Simulation summary

r²SCAN run on amorphous In-Zn oxide (In:Zn = 1:1), metal atom (of those within 4 Å) whose 1s level changes most at interstitial H (charge +1) (remark: such values missed their lab check; a learned potential made the glass; some sites aren't minima in HSE06; some sites include a lasting rearrangement of the glass) finished: mean absolute ⁶⁷Zn quadrupolar coupling constant C_Q over 7 sites where that atom is Zn = 28.5 MHz, minimum absolute nuclear quadrupole coupling constant C_Q of zinc-67 among 7 sites where that atom is zinc = 13.9 MHz, largest absolute ⁶⁷Zn NQCC (C_Q) of 7 sites with Zn in that position = 51.9 MHz, 1σ width of the distribution of zinc-67 quadrupolar coupling (C_Q) magnitudes over 7 Zn sites = 12.9 MHz
HSE06 on r²SCAN geometries run on amorphous indium-zinc oxide (1:5 In:Zn), nearest metal to an H on metal at an O vacancy holding one H (charge -1; with two electrons trapped on metals) (remark: such values missed their lab check; a learned potential made the glass; most sites may ionize in a larger cell; most sites are probably less stable than at charge +1) finished: mean absolute ⁶⁷Zn quadrupolar coupling constant C_Q over 4 sites where that atom is Zn = 13.6 MHz, minimum absolute nuclear quadrupole coupling constant C_Q of zinc-67 among 4 sites where that atom is zinc = 12.6 MHz, largest absolute ⁶⁷Zn NQCC (C_Q) of 4 sites with Zn in that position = 15.0 MHz, 1σ width of the distribution of zinc-67 quadrupolar coupling (C_Q) magnitudes over 4 Zn sites = 1.1 MHz
HSE06 on r²SCAN geometries run on a-InGaZnO4 model prepared by cooling at 270 K/ps, metal with a share of the trapped electrons at an O vacancy holding one H (charge -1; with two electrons trapped on metals) (remark: such values missed their lab check; a learned potential made the glass; most sites may ionize in a larger cell; most sites include a lasting rearrangement of the glass; most sites are probably less stable than at charge +1) finished: mean absolute ⁶⁷Zn quadrupolar coupling constant C_Q over 9 sites where that atom is Zn = 24.1 MHz, minimum absolute nuclear quadrupole coupling constant C_Q of zinc-67 among 9 sites where that atom is zinc = 15.0 MHz, largest absolute ⁶⁷Zn NQCC (C_Q) of 9 sites with Zn in that position = 44.3 MHz, 1σ width of the distribution of zinc-67 quadrupolar coupling (C_Q) magnitudes over 9 Zn sites = 10.2 MHz
r²SCAN run on amorphous gallium-zinc oxide (1:1 Ga:Zn), nearest metal to an H on metal at an O vacancy holding one H (charge +1) (remark: such values missed their lab check; a learned potential made the glass; some sites include a lasting rearrangement of the glass) finished: mean absolute ⁶⁷Zn quadrupolar coupling constant C_Q over 4 sites where that atom is Zn = 16.2 MHz, minimum absolute nuclear quadrupole coupling constant C_Q of zinc-67 among 4 sites where that atom is zinc = 8.1 MHz, largest absolute ⁶⁷Zn NQCC (C_Q) of 4 sites with Zn in that position = 22.8 MHz, 1σ width of the distribution of zinc-67 quadrupolar coupling (C_Q) magnitudes over 4 Zn sites = 6.1 MHz
r²SCAN run on amorphous In-Ga-Zn oxide (In:Ga:Zn = 1:1:4), metal with a share of the trapped electrons at an O vacancy holding one H (charge -1; with two electrons trapped on metals) (remark: such values missed their lab check; a learned potential made the glass; most sites may ionize in a larger cell; some sites include a lasting rearrangement of the glass; most sites are probably less stable than at charge +1) finished: mean absolute ⁶⁷Zn quadrupolar coupling constant C_Q over 10 sites where that atom is Zn = 25.9 MHz, minimum absolute nuclear quadrupole coupling constant C_Q of zinc-67 among 10 sites where that atom is zinc = 11.5 MHz, largest absolute ⁶⁷Zn NQCC (C_Q) of 10 sites with Zn in that position = 43.6 MHz, 1σ width of the distribution of zinc-67 quadrupolar coupling (C_Q) magnitudes over 10 Zn sites = 13.1 MHz, size of the quadrupole coupling C_Q of ⁶⁷Zn (mean over the 3 sites where it's bonded to 2 O) = 40.4 MHz, size of the quadrupole coupling C_Q of ⁶⁷Zn (mean over the 6 sites where it's bonded to 3 O) = 20.2 MHz
LAK on r²SCAN geometries run on a-In–Ga–Zn–O with cation ratio In:Ga:Zn = 2:1:1, nearest metal to an H on metal at an O vacancy holding one H (charge -1; with two electrons trapped on metals) (remark: such values missed their lab check; a learned potential made the glass; most sites may ionize in a larger cell; some sites include a lasting rearrangement of the glass; most sites are probably less stable than at charge +1) finished: mean absolute ⁶⁷Zn quadrupolar coupling constant C_Q over 6 sites where that atom is Zn = 16.7 MHz, minimum absolute nuclear quadrupole coupling constant C_Q of zinc-67 among 6 sites where that atom is zinc = 6.5 MHz, largest absolute ⁶⁷Zn NQCC (C_Q) of 6 sites with Zn in that position = 24.7 MHz, 1σ width of the distribution of zinc-67 quadrupolar coupling (C_Q) magnitudes over 6 Zn sites = 6.1 MHz
HSE06 on r²SCAN geometries run on a-In–Ga–Zn–O with cation ratio In:Ga:Zn = 5:1:3, nearest metal to an H on metal at interstitial H (charge -1) (remark: such values missed their lab check; a learned potential made the glass; some sites include a lasting rearrangement of the glass; most sites probably have a lower form) finished: mean absolute ⁶⁷Zn quadrupolar coupling constant C_Q over 7 sites where that atom is Zn = 19.4 MHz, minimum absolute nuclear quadrupole coupling constant C_Q of zinc-67 among 7 sites where that atom is zinc = 8.6 MHz, largest absolute ⁶⁷Zn NQCC (C_Q) of 7 sites with Zn in that position = 33.4 MHz, 1σ width of the distribution of zinc-67 quadrupolar coupling (C_Q) magnitudes over 7 Zn sites = 8.6 MHz, size of the quadrupole coupling C_Q of ⁶⁷Zn (mean over the 3 sites where it's bonded to 3 O and 1 H) = 15.5 MHz, size of the quadrupole coupling C_Q of ⁶⁷Zn (mean over the 4 sites where it's bonded to 4 O and 1 H) = 22.3 MHz
LAK on r²SCAN geometries run on a-In–Ga–Zn–O with cation ratio In:Ga:Zn = 1:1:2, metal with a share of the trapped electrons at an O vacancy holding one H (charge -1; with two electrons trapped on metals) (remark: such values missed their lab check; a learned potential made the glass; most sites may ionize in a larger cell; some sites include a lasting rearrangement of the glass; most sites are probably less stable than at charge +1) finished: mean absolute ⁶⁷Zn quadrupolar coupling constant C_Q over 6 sites where that atom is Zn = 23.9 MHz, minimum absolute nuclear quadrupole coupling constant C_Q of zinc-67 among 6 sites where that atom is zinc = 14.1 MHz, largest absolute ⁶⁷Zn NQCC (C_Q) of 6 sites with Zn in that position = 38.1 MHz, 1σ width of the distribution of zinc-67 quadrupolar coupling (C_Q) magnitudes over 6 Zn sites = 8.1 MHz
LAK on r²SCAN geometries run on a-In–Ga–Zn–O with cation ratio In:Ga:Zn = 5:1:6, nearest metal to an H on metal at interstitial H (charge -1) (remark: such values missed their lab check; a learned potential made the glass; some sites include a lasting rearrangement of the glass; most sites probably have a lower form) finished: mean absolute ⁶⁷Zn quadrupolar coupling constant C_Q over 9 sites where that atom is Zn = 20.4 MHz, minimum absolute nuclear quadrupole coupling constant C_Q of zinc-67 among 9 sites where that atom is zinc = 9.2 MHz, largest absolute ⁶⁷Zn NQCC (C_Q) of 9 sites with Zn in that position = 29.9 MHz, 1σ width of the distribution of zinc-67 quadrupolar coupling (C_Q) magnitudes over 9 Zn sites = 7.6 MHz
LAK on r²SCAN geometries run on a-In–Ga–Zn–O with cation ratio In:Ga:Zn = 3:1:1, nearest metal to an H on metal at interstitial H (charge -1) (remark: such values missed their lab check; a learned potential made the glass; some sites include a lasting rearrangement of the glass; most sites probably have a lower form) finished: mean absolute ⁶⁷Zn quadrupolar coupling constant C_Q over 4 sites where that atom is Zn = 16.7 MHz, minimum absolute nuclear quadrupole coupling constant C_Q of zinc-67 among 4 sites where that atom is zinc = 12.8 MHz, largest absolute ⁶⁷Zn NQCC (C_Q) of 4 sites with Zn in that position = 20.9 MHz, 1σ width of the distribution of zinc-67 quadrupolar coupling (C_Q) magnitudes over 4 Zn sites = 4.1 MHz
r²SCAN run on amorphous indium-zinc oxide (1:2 In:Zn), metal atom (of those within 4 Å) whose 1s level changes most at an O vacancy (charge +2) (remark: such values missed their lab check; a learned potential made the glass; some sites include a lasting rearrangement of the glass) finished: mean absolute ⁶⁷Zn quadrupolar coupling constant C_Q over 4 sites where that atom is Zn = 53.1 MHz, minimum absolute nuclear quadrupole coupling constant C_Q of zinc-67 among 4 sites where that atom is zinc = 48.1 MHz, largest absolute ⁶⁷Zn NQCC (C_Q) of 4 sites with Zn in that position = 55.5 MHz, 1σ width of the distribution of zinc-67 quadrupolar coupling (C_Q) magnitudes over 4 Zn sites = 3.5 MHz
HSE06 on r²SCAN geometries run on amorphous indium-zinc oxide (1:3 In:Zn), metal with a share of the trapped electrons at an O vacancy (charge 0) (remark: such values missed their lab check; a learned potential made the glass; some sites may ionize in a larger cell; some sites aren't minima in HSE06; some sites include a lasting rearrangement of the glass) finished: mean absolute ⁶⁷Zn quadrupolar coupling constant C_Q over 8 sites where that atom is Zn = 18.6 MHz, minimum absolute nuclear quadrupole coupling constant C_Q of zinc-67 among 8 sites where that atom is zinc = 11.3 MHz, largest absolute ⁶⁷Zn NQCC (C_Q) of 8 sites with Zn in that position = 40.0 MHz, 1σ width of the distribution of zinc-67 quadrupolar coupling (C_Q) magnitudes over 8 Zn sites = 9.2 MHz